Calculated properties

According to HSE06-D3(BJ)//r²SCAN+rVV10, the reaction MoCl4* + H2 → MoHCl3* + HCl on methylated amorphous SiO2 (a model of SiOCH), with 2.8 Si-CH3 and 1.4 OH per nm², carrying the product of O-H* + MoCl5 → O-MoCl4* + HCl (1.45 nm² cell) (remark: not checked against measurements; one patch of a glass that a learned potential made; the reference surface relaxed to a lower form; the slab may have a lower form) has an energy of the separated products relative to the separated reactants of 0.68 eV.
According to rev-vdW-DF2, the surface reaction BHN(C(CH₃)(NCH₃))(CH₃)(ads) → BN(C(CH₃)(NCH₃))(CH₃)(ads) + H(ads) on Ni(111) (remark: not checked against measurements) has a reaction energy relative to isolated adsorbed species, without coadsorbate interactions of -0.39 eV.
At the rev-vdW-DF2//r²SCAN+rVV10 level, the reaction EtSH → SEt* + H* (by S-H scission; EtSH = ethanethiol) on clean Ru(0001) (1.01 nm² cell) (remark: not checked against measurements) shows a reaction energy with the products still adsorbed, referenced to the separated reactants of -3.01 eV.
According to RPBE//rev-vdW-DF2, the elementary step Ta(NH)F₄* → TaNF₄* + H* on the N-terminated (10-11) surface of ε-phase TaN (remark: this method puts whole depositions too far uphill) has a reaction energy relative to isolated adsorbed species, without coadsorbate interactions of -0.91 eV.
According to RPBE//rev-vdW-DF2, SiF₂CH₃_ad → SiFCH₃_ad + F_ad on IrSi (011) (Si-terminated, axes b < a < c) (remark: not checked against measurements) has a reaction energy relative to isolated adsorbed species, without coadsorbate interactions of -0.61 eV.
According to rev-vdW-DF2, the reaction Ti(NH)I2* → TiNI2* + H* on N/Ti-terminated TiN(100) (remark: this method puts whole depositions too far uphill) has a reaction energy relative to isolated adsorbed species, without coadsorbate interactions of 0.75 eV.
At the optB88-vdW//rev-vdW-DF2 level, the elementary step AlH₂I* → AlH₂* + I* on the Al-terminated (110) surface of γ-TiAl (remark: this method puts whole depositions too far uphill; a bond is so stretched that an adsorbate may be little more than its pieces) shows a reaction energy relative to isolated adsorbed species, without coadsorbate interactions of 0.35 eV.
According to rev-vdW-DF2//r²SCAN+rVV10, the etch step *GaF2 + HCl(g) → *GaF2-Cl + H (on 1 N) (HCl splitting its H-Cl bond) on GaN(0001), with three F for every four top Ga atoms (1.05 nm² cell) (remark: not checked against measurements; other bonds change too; the polar slab has an unscreened field) has a reaction energy with the separated reactants as the zero of energy of -0.83 eV.